Simulation summary

| formula | symmetry | experiment | method | remark | result |
|---|---|---|---|---|---|
| InI3 | Fddd | - | r2SCAN | - | magnetic moment 0.00 μB/atom |
| Sm2Zn(SO4)2(TeO3)2 | P-1 | - | HSE06 | 4f levels left out | computed band gap 5.84 eV |
| ordered AgZnGe0.5Si0.5Te3 | P21 | - | TASK | - | computed band gap 1.70 eV |
| LiAsSe2 | Pm | - | r2SCAN+rVV10 | - | magnetic moment 0.00 μB/atom |
| Ca5Sb2Te2 | Cmce | - | r2SCAN+rVV10 | - | lattice thermal conductivity in its best direction at 300 K by the Boltzmann equation in r2SCAN 1.18 W/(m K) |
| CaAu2O4 | I41/a | - | r2SCAN | - | density 9.09 g/cm³; cohesive energy 4.14 eV/atom |
| B2 VRu | - | band gap 0 eV (CsCl type, a metal, no gap) | PBEsol | - | computed band gap 0.00 eV |
| Pt2ThSe4 | C2/m | - | r2SCAN+rVV10 | - | bulk modulus 79 GPa |